Computed values

Si2N2O [Cmc21], Al on Si's site next to a vacancy of N, charge +1, spin 1/2, about C1 symmetry, nucleus: Si with 1 O at 1.59 Å and 2 N at 1.69 to 1.70 Å, with the most spin by r2SCAN on HSE06 geometries (remark: this charge is never the stable one; not fully relaxed) → atomic spin population (Voronoi partitioning) 0.346 electrons
elemental silicon-I, pair made of the N interstitial and a substitutional C dopant, charge 0, spin 1/2, about C1 symmetry, nucleus: Si with 4 Si at 2.36 to 2.44 Å, 5.74 Å from the atom with the most spin by DD-PBE0 on HSE06 geometries → atomic spin population (Voronoi partitioning) 0.044 electrons
monoclinic hafnium(IV) oxide [#14], La substituting for Hf, charge +1, spin 1, about C1 symmetry, nucleus: Hf with 7 O at 2.02 to 2.45 Å, 2.05 Å from the atom with the most spin by HSE06 hybrid DFT (remark: a lower, rearranged state exists) → atomic spin population (Voronoi partitioning) -0.014 electrons, s-projected spin magnetization within the atom's PAW sphere -0.001 electrons, p-orbital spin population in the atom's PAW sphere -0.001 electrons, Nd↑ − Nd↓ in the atom's PAW sphere -0.013 electrons
4H-carborundum [#186], B interstitial, 4H polytype, charge +2, spin 1/2, about C3v symmetry, nucleus: C with 4 Si at 1.87 to 1.90 Å, 4.49 Å from the atom with the most spin, mean of 3 alike by r2SCAN on HSE06 geometries → atomic spin population (Voronoi partitioning) 0.011 electrons
carbon (C) [#227], substitutional Mg dopant, charge 0, spin 1, about C3v symmetry, nucleus: C with 3 C at 1.48 to 1.49 Å and 1 Mg at 1.86 Å, with the most spin, mean of 3 alike by r2SCAN on HSE06 geometries → atomic spin population (Voronoi partitioning) 0.397 electrons
beta-Ga2O3 [C2/m], F on O's site next to a vacancy of Ga, charge +1, spin 3/2, on the Ga site with 4 O at a mean 1.84 Å and the O site with 3 Ga at a mean 1.91 Å, about Cs symmetry, nucleus: Ga with 6 O at 1.91 to 2.06 Å, 3.42 Å from the atom with the most spin, mean of 2 alike by HSE06 hybrid DFT (remark: the ground state is unsure) → atomic spin population (Voronoi partitioning) -0.006 electrons, s-projected spin magnetization within the atom's PAW sphere -0.005 electrons, p-orbital spin population in the atom's PAW sphere -0.006 electrons, Nd↑ − Nd↓ in the atom's PAW sphere 0.003 electrons
beta-trisilicon tetranitride, pair made of the N vacancy and Al substituting for Si, charge +1, spin 1/2, on the N site with 3 Si at a mean 1.73 Å, about Cs symmetry, nucleus: Si with 4 N at 1.72 to 1.76 Å, 2.97 Å from the atom with the most spin, mean of 2 alike by HSE06 hybrid DFT (remark: this charge is never the stable one) → atomic spin population (Voronoi partitioning) 0.003 electrons, s-projected spin magnetization within the atom's PAW sphere 0.001 electrons, p-orbital spin population in the atom's PAW sphere 0.001 electrons, Nd↑ − Nd↓ in the atom's PAW sphere 0.001 electrons
zincblende SiGe, Si vacancy, an ordered alloy, charge -2, spin 1, about C3v symmetry, nucleus: Ge with 3 Si at 2.41 to 2.44 Å, with the most spin, mean of 3 alike by r2SCAN on HSE06 geometries (remark: the ground state is unsure) → atomic spin population (Voronoi partitioning) 0.280 electrons
low quartz (silicon(IV) oxide), C substituting for Si, charge +1, spin 1/2, about C1 symmetry, nucleus: Si with 4 O at 1.61 to 1.62 Å, 3.49 Å from the atom with the most spin by PBEsol on HSE06 geometries → atomic spin population (Voronoi partitioning) 0.000 electrons